Calculated properties

[r2SCAN meta-GGA] ZnIr3V2 (P4/mmm), external pressure of 4.5 GPa: change in cell volume = -1.663 %